Calculated properties

monoclinic Gd2HgO4 (C2/m, #12) / r2SCAN shifted to the HSE06 gap / optical absorption edge at 1 μm⁻¹ (direct transitions only) 3.93 eV / computed offset of the absorption onset above the band gap 0.22 eV / optical absorption edge at 10 μm⁻¹ (direct transitions only) 4.53 eV / absorption coefficient at 589 nm from direct transitions 0.00 per μm / maximum theoretical PV efficiency for a 0.5-micrometer-thick absorber (direct absorption only) 0.1 %
C22H18Cr2HgO10 (P-1) / r2SCAN+rVV10 shifted to the HSE06 gap / optical absorption edge at 1 μm⁻¹ (direct transitions only) 3.41 eV / computed offset of the absorption onset above the band gap 0.02 eV / optical absorption edge at 10 μm⁻¹ (direct transitions only) 3.41 eV / absorption coefficient at 589 nm from direct transitions 0.00 per μm / maximum theoretical PV efficiency for a 0.5-micrometer-thick absorber (direct absorption only) 1.6 %
trigonal Y3SeBr4Cl3 (P3m1, #156) / r2SCAN+rVV10 shifted to the HSE06 gap / optical absorption edge at 1 μm⁻¹ (direct transitions only) 4.36 eV / computed offset of the absorption onset above the band gap 0.15 eV / optical absorption edge at 10 μm⁻¹ (direct transitions only) 4.46 eV / absorption coefficient at 589 nm from direct transitions 0.00 per μm / maximum theoretical PV efficiency for a 0.5-micrometer-thick absorber (direct absorption only) 0.0 %
triclinic C13H13F3O2 (P-1, #2) / r2SCAN+rVV10 shifted to the HSE06 gap / optical absorption edge at 1 μm⁻¹ (direct transitions only) 4.96 eV / computed offset of the absorption onset above the band gap 0.00 eV / optical absorption edge at 10 μm⁻¹ (direct transitions only) 5.15 eV / absorption coefficient at 589 nm from direct transitions 0.00 per μm / maximum theoretical PV efficiency for a 0.5-micrometer-thick absorber (direct absorption only) 0.0 %
Ba3Se2S (P-3m1) / r2SCAN+rVV10 shifted to the HSE06 gap / optical absorption edge at 1 μm⁻¹ (direct transitions only) 3.08 eV / computed offset of the absorption onset above the band gap 0.22 eV / optical absorption edge at 10 μm⁻¹ (direct transitions only) 3.34 eV / absorption coefficient at 589 nm from direct transitions 0.00 per μm / maximum theoretical PV efficiency for a 0.5-micrometer-thick absorber (direct absorption only) 3.4 %
orthorhombic NaCdAsO4 (Pnma, #62) / r2SCAN shifted to the HSE06 gap / optical absorption edge at 1 μm⁻¹ (direct transitions only) 4.67 eV / computed offset of the absorption onset above the band gap 0.61 eV / optical absorption edge at 10 μm⁻¹ (direct transitions only) 5.43 eV / absorption coefficient at 589 nm from direct transitions 0.00 per μm / maximum theoretical PV efficiency for a 0.5-micrometer-thick absorber (direct absorption only) 0.0 %
C27H24FeN2 (P1) / r2SCAN+rVV10 shifted to the HSE06 gap / optical absorption edge at 1 μm⁻¹ (direct transitions only) 3.59 eV / computed offset of the absorption onset above the band gap 0.06 eV / optical absorption edge at 10 μm⁻¹ (direct transitions only) 4.20 eV / absorption coefficient at 589 nm from direct transitions 0.00 per μm / maximum theoretical PV efficiency for a 0.5-micrometer-thick absorber (direct absorption only) 0.6 %
rhombohedral Na2TlFeF6 (R3, #146) / r2SCAN+U shifted to the HSE06 gap / optical absorption edge at 1 μm⁻¹ (direct transitions only) 4.20 eV / computed offset of the absorption onset above the band gap 0.02 eV / optical absorption edge at 10 μm⁻¹ (direct transitions only) 4.26 eV / absorption coefficient at 589 nm from direct transitions 0.00 per μm / maximum theoretical PV efficiency for a 0.5-micrometer-thick absorber (direct absorption only) 0.0 %
triclinic C13H14BN3O (P1, #1) / r2SCAN+rVV10 shifted to the HSE06 gap / optical absorption edge at 1 μm⁻¹ (direct transitions only) 5.77 eV / computed offset of the absorption onset above the band gap 0.06 eV / optical absorption edge at 10 μm⁻¹ (direct transitions only) 5.80 eV / absorption coefficient at 589 nm from direct transitions 0.00 per μm / maximum theoretical PV efficiency for a 0.5-micrometer-thick absorber (direct absorption only) 0.0 %
Zn2Te2O7 (P1) / r2SCAN shifted to the HSE06 gap / optical absorption edge at 1 μm⁻¹ (direct transitions only) 3.30 eV / computed offset of the absorption onset above the band gap 0.13 eV / optical absorption edge at 10 μm⁻¹ (direct transitions only) 4.04 eV / absorption coefficient at 589 nm from direct transitions 0.00 per μm / maximum theoretical PV efficiency for a 0.5-micrometer-thick absorber (direct absorption only) 2.1 %
orthorhombic CsNa2BSeS2 (Pmmn, #59) / r2SCAN+rVV10 shifted to the HSE06 gap / optical absorption edge at 1 μm⁻¹ (direct transitions only) 4.18 eV / computed offset of the absorption onset above the band gap 0.96 eV / optical absorption edge at 10 μm⁻¹ (direct transitions only) 4.25 eV / absorption coefficient at 589 nm from direct transitions 0.00 per μm / maximum theoretical PV efficiency for a 0.5-micrometer-thick absorber (direct absorption only) 0.5 %
orthorhombic K2BeH4 (Pnma, #62) / r2SCAN shifted to the HSE06 gap / optical absorption edge at 1 μm⁻¹ (direct transitions only) 6.09 eV / computed offset of the absorption onset above the band gap 0.17 eV / optical absorption edge at 10 μm⁻¹ (direct transitions only) 6.41 eV / absorption coefficient at 589 nm from direct transitions 0.00 per μm / maximum theoretical PV efficiency for a 0.5-micrometer-thick absorber (direct absorption only) 0.0 %
KErP2S7 (P21/c) / r2SCAN shifted to the HSE06 gap (remark: 4f levels left out) / optical absorption edge at 1 μm⁻¹ (direct transitions only) 3.84 eV / computed offset of the absorption onset above the band gap 0.10 eV / optical absorption edge at 10 μm⁻¹ (direct transitions only) 4.17 eV / absorption coefficient at 589 nm from direct transitions 0.00 per μm / maximum theoretical PV efficiency for a 0.5-micrometer-thick absorber (direct absorption only) 0.2 %
LaCl2F (C2/c) / r2SCAN shifted to the HSE06 gap / optical absorption edge at 1 μm⁻¹ (direct transitions only) 6.58 eV / computed offset of the absorption onset above the band gap 0.08 eV / optical absorption edge at 10 μm⁻¹ (direct transitions only) 6.71 eV / absorption coefficient at 589 nm from direct transitions 0.00 per μm / maximum theoretical PV efficiency for a 0.5-micrometer-thick absorber (direct absorption only) 0.0 %
C15H10F5NO (Cc) / r2SCAN+rVV10 shifted to the HSE06 gap / optical absorption edge at 1 μm⁻¹ (direct transitions only) 4.65 eV / computed offset of the absorption onset above the band gap 0.02 eV / optical absorption edge at 10 μm⁻¹ (direct transitions only) 4.71 eV / absorption coefficient at 589 nm from direct transitions 0.00 per μm / maximum theoretical PV efficiency for a 0.5-micrometer-thick absorber (direct absorption only) 0.0 %
orthorhombic NiTe2O5 (Pnma, #62) / r2SCAN+U shifted to the HSE06 gap / optical absorption edge at 1 μm⁻¹ (direct transitions only) 3.89 eV / computed offset of the absorption onset above the band gap 0.03 eV / optical absorption edge at 10 μm⁻¹ (direct transitions only) 4.13 eV / absorption coefficient at 589 nm from direct transitions 0.00 per μm / maximum theoretical PV efficiency for a 0.5-micrometer-thick absorber (direct absorption only) 0.1 %
trigonal Cs3PbCd2F9 (P-3m1, #164) / r2SCAN shifted to the HSE06 gap / optical absorption edge at 1 μm⁻¹ (direct transitions only) 5.83 eV / computed offset of the absorption onset above the band gap 0.98 eV / optical absorption edge at 10 μm⁻¹ (direct transitions only) 5.83 eV / absorption coefficient at 589 nm from direct transitions 0.00 per μm / maximum theoretical PV efficiency for a 0.5-micrometer-thick absorber (direct absorption only) 0.0 %
monoclinic NaRhCl4 (C2/c, #15) / r2SCAN+rVV10 shifted to the HSE06 gap / optical absorption edge at 1 μm⁻¹ (direct transitions only) 3.45 eV / computed offset of the absorption onset above the band gap 0.10 eV / optical absorption edge at 10 μm⁻¹ (direct transitions only) 3.61 eV / absorption coefficient at 589 nm from direct transitions 0.00 per μm / maximum theoretical PV efficiency for a 0.5-micrometer-thick absorber (direct absorption only) 1.4 %
trigonal MnBPO4(OH)2 (P3_121, #152) / r2SCAN+U shifted to the HSE06 gap / optical absorption edge at 1 μm⁻¹ (direct transitions only) 6.55 eV / computed offset of the absorption onset above the band gap 0.69 eV / optical absorption edge at 10 μm⁻¹ (direct transitions only) 8.24 eV / absorption coefficient at 589 nm from direct transitions 0.00 per μm / maximum theoretical PV efficiency for a 0.5-micrometer-thick absorber (direct absorption only) 0.0 %
CsAgLaBr5 (C2/c) / r2SCAN+rVV10 shifted to the HSE06 gap / optical absorption edge at 1 μm⁻¹ (direct transitions only) 4.40 eV / computed offset of the absorption onset above the band gap 0.10 eV / optical absorption edge at 10 μm⁻¹ (direct transitions only) 4.67 eV / absorption coefficient at 589 nm from direct transitions 0.00 per μm / maximum theoretical PV efficiency for a 0.5-micrometer-thick absorber (direct absorption only) 0.0 %
monoclinic MgV3O8 (P2_1/c, #14) / r2SCAN+U shifted to the HSE06 gap / optical absorption edge at 1 μm⁻¹ (direct transitions only) 3.01 eV / computed offset of the absorption onset above the band gap 0.07 eV / optical absorption edge at 10 μm⁻¹ (direct transitions only) 4.64 eV / absorption coefficient at 589 nm from direct transitions 0.00 per μm / maximum theoretical PV efficiency for a 0.5-micrometer-thick absorber (direct absorption only) 4.4 %
trigonal Tl3NbBr2F6 (P-3m1, #164) / r2SCAN shifted to the HSE06 gap / optical absorption edge at 1 μm⁻¹ (direct transitions only) 3.19 eV / computed offset of the absorption onset above the band gap 0.62 eV / optical absorption edge at 10 μm⁻¹ (direct transitions only) 4.17 eV / absorption coefficient at 589 nm from direct transitions 0.00 per μm / maximum theoretical PV efficiency for a 0.5-micrometer-thick absorber (direct absorption only) 2.7 %
rhombohedral Cs2Mn(CO3)2 (R-3m, #166) / r2SCAN+U shifted to the HSE06 gap / optical absorption edge at 1 μm⁻¹ (direct transitions only) 5.83 eV / computed offset of the absorption onset above the band gap 0.25 eV / optical absorption edge at 10 μm⁻¹ (direct transitions only) 6.59 eV / absorption coefficient at 589 nm from direct transitions 0.00 per μm / maximum theoretical PV efficiency for a 0.5-micrometer-thick absorber (direct absorption only) 0.0 %
LiVMoF6 (P-31c) / r2SCAN+U shifted to the HSE06 gap / optical absorption edge at 1 μm⁻¹ (direct transitions only) 3.74 eV / computed offset of the absorption onset above the band gap 0.58 eV / optical absorption edge at 10 μm⁻¹ (direct transitions only) 3.83 eV / absorption coefficient at 589 nm from direct transitions 0.00 per μm / maximum theoretical PV efficiency for a 0.5-micrometer-thick absorber (direct absorption only) 0.4 %
hexagonal La(CO3)F (lanthanum carbonate fluoride) (P-62m, #189) / r2SCAN shifted to the HSE06 gap / optical absorption edge at 1 μm⁻¹ (direct transitions only) 7.05 eV / computed offset of the absorption onset above the band gap 0.21 eV / optical absorption edge at 10 μm⁻¹ (direct transitions only) 7.18 eV / absorption coefficient at 589 nm from direct transitions 0.00 per μm / maximum theoretical PV efficiency for a 0.5-micrometer-thick absorber (direct absorption only) 0.0 %
triclinic C18H24N10O12Zn (P-1, #2) / r2SCAN+rVV10 shifted to the HSE06 gap / optical absorption edge at 1 μm⁻¹ (direct transitions only) 4.01 eV / computed offset of the absorption onset above the band gap 0.11 eV / optical absorption edge at 10 μm⁻¹ (direct transitions only) 4.27 eV / absorption coefficient at 589 nm from direct transitions 0.00 per μm / maximum theoretical PV efficiency for a 0.5-micrometer-thick absorber (direct absorption only) 0.0 %
trigonal BaTiTeO6 (P312, #149) / r2SCAN shifted to the HSE06 gap / optical absorption edge at 1 μm⁻¹ (direct transitions only) 4.83 eV / computed offset of the absorption onset above the band gap 0.67 eV / optical absorption edge at 10 μm⁻¹ (direct transitions only) 5.18 eV / absorption coefficient at 589 nm from direct transitions 0.00 per μm / maximum theoretical PV efficiency for a 0.5-micrometer-thick absorber (direct absorption only) 0.0 %
rhombohedral AcCo2PaO6 (R-3, #148) / r2SCAN+U shifted to the HSE06 gap / optical absorption edge at 1 μm⁻¹ (direct transitions only) 4.36 eV / computed offset of the absorption onset above the band gap 0.47 eV / optical absorption edge at 10 μm⁻¹ (direct transitions only) 4.97 eV / absorption coefficient at 589 nm from direct transitions 0.00 per μm / maximum theoretical PV efficiency for a 0.5-micrometer-thick absorber (direct absorption only) 0.0 %
monoclinic C4H6Mn2O6 (P2_1/c, #14) / r2SCAN+U+rVV10 shifted to the HSE06 gap / optical absorption edge at 1 μm⁻¹ (direct transitions only) 4.79 eV / computed offset of the absorption onset above the band gap 0.16 eV / optical absorption edge at 10 μm⁻¹ (direct transitions only) 5.20 eV / absorption coefficient at 589 nm from direct transitions 0.00 per μm / maximum theoretical PV efficiency for a 0.5-micrometer-thick absorber (direct absorption only) 0.0 %
monoclinic Ga2S3 (Cc) / r2SCAN shifted to the HSE06 gap / optical absorption edge at 1 μm⁻¹ (direct transitions only) 3.11 eV / computed offset of the absorption onset above the band gap 0.17 eV / optical absorption edge at 10 μm⁻¹ (direct transitions only) 4.16 eV / absorption coefficient at 589 nm from direct transitions 0.00 per μm / maximum theoretical PV efficiency for a 0.5-micrometer-thick absorber (direct absorption only) 3.6 %
monoclinic CsCrBr3 (caesium chromium tribromide) (C2/c, #15) / r2SCAN+U+rVV10 shifted to the HSE06 gap / optical absorption edge at 1 μm⁻¹ (direct transitions only) 2.85 eV / computed offset of the absorption onset above the band gap 0.05 eV / optical absorption edge at 10 μm⁻¹ (direct transitions only) 4.88 eV / absorption coefficient at 589 nm from direct transitions 0.00 per μm / maximum theoretical PV efficiency for a 0.5-micrometer-thick absorber (direct absorption only) 3.6 %
monoclinic Ba2HfF8 (Cm, #8) / r2SCAN shifted to the HSE06 gap / optical absorption edge at 1 μm⁻¹ (direct transitions only) 8.93 eV / computed offset of the absorption onset above the band gap 0.17 eV / optical absorption edge at 10 μm⁻¹ (direct transitions only) 9.91 eV / absorption coefficient at 589 nm from direct transitions 0.00 per μm / maximum theoretical PV efficiency for a 0.5-micrometer-thick absorber (direct absorption only) 0.0 %